{"formula": "HfO₂ in the tetragonal P42/nmc structure with Sc replacing 12.5% of the cations, charge-balanced by vacancies on 3.12% of the O sites", "case": "unstressed, disorder represented by a single Hf₂₈Sc₄O₆₂ quasirandom cell", "xc": "r2SCAN+rVV10", "remark": "not checked against measurements; the tetragonal cell is distorted, and is tetragonal only on average", "K_VRH [GPa]": 180, "Hill-averaged shear modulus [GPa]": 71}
{"formula": "pristine Mo(110)", "case": "surface Mo atom (bonded to 10 Mo, and to C and Al of the adsorbate; 0.1 Å above the adsorbate-free surface's top heavy atom) beside the adsorbed product of the step AlMe* → Al* + Me* (earlier: AlMe3 monomer dissociates at its bond to Me, then the fragment gives Me to the face), adsorbate coverage of 0.89 per nm²", "xc": "r2SCAN on r2SCAN+rVV10 geometries", "remark": "the product may have lower forms", "atoms-in-molecules (AIM) charge on Mo in the ground state [e]": 0.21, "Bader charge of Mo with the core hole (hole charge included) [e]": -0.26}